First-principles data

Al3GaO6 [Cm, no. 8], Si atom occupying an Al lattice site (Si_Al) (site 1 of 3), 1 in every 9 substituted / MACE-MPA-0 (machine-learned potential) / substitution energy E_sub 2.2 eV